r2SCAN with spin–orbit coupling run on VFe2Pt6 (Fmmm) finished: m_orb(Fe) for M ∥ c = 0.040 μB, local orbital moment on Fe for spin quantisation along the a axis = 0.046 μB
r2SCAN with spin–orbit coupling run on Cr2Rh5Ir (Amm2) finished: m_orb(Ir) for M ∥ [3 0 −1] = 0.061 μB